DFT results

According to r2SCAN with HSE06 band edges, substitutional La on the Sr site in Sr2CoTaO6 (strontium cobalt tantalum oxide) (space group Fm-3m, No. 225) (remark: further charges may be stable) has a unpaired electrons (charge +1) of 0.00 and a unpaired electrons (charge 0) of 1.
At the r2SCAN+rVV10 with HSE06 band edges level, substitutional Zr on the In site in InBr3 (indium bromide) (space group R-3, No. 148) shows a unpaired electrons (charge +1) of 0.00 and a unpaired electrons (charge 0) of 1.
At the r2SCAN with HSE06 band edges level, Al on Be's site in LiBeN (space group P21/c) shows a unpaired electrons (charge +1) of 0.00, a unpaired electrons (charge 0) of 1 and a unpaired electrons (charge -1) of 0.00.
At the r2SCAN+rVV10 with HSE06 band edges level, a H vacancy in C17H15CdNO6 (space group C2/c, No. 15) (Wyckoff position 8f (0.14, 0.41, 0.91)) shows a unpaired electrons (charge +1) of 0.00 and a unpaired electrons (charge 0) of 1.
According to r2SCAN with HSE06 band edges, a Ce vacancy in Ce1 O4 Si1 (space group I4_1/amd, No. 141) has a unpaired electrons (charge +2) of 0.00, a unpaired electrons (charge 0) of 2, a unpaired electrons (charge -2) of 0.00 and a unpaired electrons (charge -4) of 0.00.
At the r2SCAN with HSE06 band edges level, N vacancy in Mg8B5N10I (space group Imma) (site 16j at 0.14 0.04 0.65) (remark: further charges may be stable) shows a unpaired electrons (charge +1) of 0.00 and a unpaired electrons (charge 0) of 1.
According to r2SCAN with HSE06 band edges, interstitial Ta in AlTaO4 (space group C2/m) has a unpaired electrons (charge -1) of 0.00.
At the r2SCAN with HSE06 band edges level, substitutional As on the Si site in α-quartz SiO2 shows a unpaired electrons (charge +1) of 0.00, a unpaired electrons (charge 0) of 1 and a unpaired electrons (charge -1) of 0.00.
At the r2SCAN with HSE06 band edges level, a N-on-Al antisite in Ga2AlN3 (gallium aluminum nitride) (space group Imm2, No. 44) shows a unpaired electrons (charge +2) of 0.00, a unpaired electrons (charge +1) of 1, a unpaired electrons (charge 0) of 0.00 and a unpaired electrons (charge -1) of 1.
According to r2SCAN with HSE06 band edges, a N self-interstitial in Be1 C1 N2 (space group I-4m2, No. 119) has a unpaired electrons (charge +1) of 0.00, a unpaired electrons (charge 0) of 1, a unpaired electrons (charge -1) of 0.00, a unpaired electrons (charge -2) of 1 and a unpaired electrons (charge -3) of 0.00.
According to r2SCAN with HSE06 band edges, substitutional vanadium on the Ga site in Bi3Ga5O12 (bismuth gallium oxide) (space group Ia-3d, No. 230) (Wyckoff position 24d at (0.38, 0, 0.25)) (remark: further charges may be stable) has a unpaired electrons (charge +2) of 0.00, a unpaired electrons (charge +1) of 1 and a unpaired electrons (charge 0) of 2.
According to r2SCAN with HSE06 band edges, a W-on-Zn antisite in F2 O3 W1 Zn1 (space group Cmcm, No. 63) (remark: further charges may be stable) has a unpaired electrons (charge +4) of 0.00, a unpaired electrons (charge +3) of 1, a unpaired electrons (charge +2) of 2 and a unpaired electrons (charge +1) of 3.
According to r2SCAN+rVV10 with HSE06 band edges, substitutional Te on the Sb site in Sr5Al2Sb6 (strontium aluminum antimonide) (space group Pnma, No. 62) (Wyckoff position 8d at (0.17, 0.56, 0.17)) (remark: further charges may be stable) has a unpaired electrons (charge +1) of 0.00 and a unpaired electrons (charge 0) of 1.
According to r2SCAN with HSE06 band edges, a Cu-on-Al antisite in Al2 Cu2 S3 Se1 (space group C2, No. 5) has a unpaired electrons (charge 0) of 0.00, a unpaired electrons (charge -1) of 1 and a unpaired electrons (charge -2) of 0.00.
According to r2SCAN with HSE06 band edges, a Ba vacancy in Ba1 N8 O1 Si6 (space group Imm2, No. 44) has a unpaired electrons (charge -1) of 1 and a unpaired electrons (charge -2) of 0.00.
At the r2SCAN with HSE06 band edges level, an O self-interstitial in B1 Bi3 O9 Te1 (space group P6_3, No. 173) shows a unpaired electrons (charge +2) of 0.00, a unpaired electrons (charge +1) of 1, a unpaired electrons (charge 0) of 0.00 and a unpaired electrons (charge -2) of 0.00.
According to r2SCAN+rVV10 with HSE06 band edges, interstitial H in K3Na2SnP3 (space group Cmce) (remark: further charges may be stable) has a unpaired electrons (charge +1) of 0.00 and a unpaired electrons (charge 0) of 1.
According to r2SCAN with HSE06 band edges, substitutional Ce on the Zr site in polar orthorhombic ZrO2 (remark: further charges may be stable) has a unpaired electrons (charge 0) of 0.00 and a unpaired electrons (charge -1) of 1.
At the r2SCAN+rVV10 with HSE06 band edges level, substitutional Cd on the Ag site in orthorhombic CsAgCl2 shows a unpaired electrons (charge +1) of 0.00, a unpaired electrons (charge 0) of 1 and a unpaired electrons (charge -1) of 0.00.
According to r2SCAN with HSE06 band edges, substitutional Si on the B site in B1 H4 K1 (space group P4_2/nmc, No. 137) has a unpaired electrons (charge +1) of 0.00, a unpaired electrons (charge 0) of 1 and a unpaired electrons (charge -1) of 0.00.
At the r2SCAN with HSE06 band edges level, substitutional Li on the Zn site in O3 Se1 Zn1 (space group Pnma, No. 62) (remark: further charges may be stable) shows a unpaired electrons (charge 0) of 1 and a unpaired electrons (charge -1) of 0.00.
At the r2SCAN with HSE06 band edges level, a Te substitutional in Ge shows a unpaired electrons (charge +2) of 0.00, a unpaired electrons (charge +1) of 1 and a unpaired electrons (charge 0) of 0.00.
At the r2SCAN with HSE06 band edges level, a Cd-on-N antisite in C1 Cd1 N2 (space group R-3m, No. 166) (remark: further charges may be stable) shows a unpaired electrons (charge +3) of 0.00, a unpaired electrons (charge +1) of 0.00, a unpaired electrons (charge 0) of 1, a unpaired electrons (charge -1) of 0.00 and a unpaired electrons (charge -3) of 0.00.
At the r2SCAN+rVV10 with HSE06 band edges level, a Hg vacancy in As1 Hg1 In1 Se1 (space group R3m, No. 160) (remark: further charges may be stable) shows a unpaired electrons (charge -1) of 1.